According to r²SCAN, InS (space group I4/mcm) has a lowest optical phonon at the zone centre (negative if imaginary) of -50.75 cm⁻¹.
According to PBE+D3(BJ), WMoS4 (space group P-6m2) has a lowest optical phonon at the zone centre (negative if imaginary) of 33.67 cm⁻¹, a mean electronic relative permittivity of 12.16 and a long-wavelength refractive index (mean over directions) of 3.488.
At the MACE-MPA-0 (machine-learned potential) level, CuPbTe2 (space group P4/mmm) shows a lowest optical phonon at the zone centre (negative if imaginary) of -86.18 cm⁻¹.
At the SevenNet-l3i5 (machine-learned potential) level, ordered Ge0.25Si0.75 (space group Pm) shows a lowest optical phonon at the zone centre (negative if imaginary) of 86.41 cm⁻¹.